formula, space group, method, r2SCAN gap to mean electron mass ratio Eg/me* [eV/mₑ]
BaCa₂MgCd₅AsP₅, "P3m1, No. 156", r2SCAN, 5.1
BaSi₇P₁₀, "P1, No. 1", r2SCAN, 2.6